Simulation summary

At the HSE06 level, a Mg substitutional on B in h-BN (at the measured lattice, charge 0, spin 1/2, about C1 symmetry, nucleus: B with 3 N at 1.41 to 1.47 Å, 3.97 Å from the atom with the most spin) (remark: in a test radical the isotropic part was over 25% off the all-electron value) shows a smallest-magnitude ¹¹B A-tensor principal component of 0.05 MHz, a middle ¹¹B hyperfine tensor eigenvalue (ordered by magnitude) of 1.45 MHz, a largest-magnitude principal value of the ¹¹B hyperfine tensor of 8.45 MHz and a core contribution to A_iso(¹¹B) of -0.42 MHz.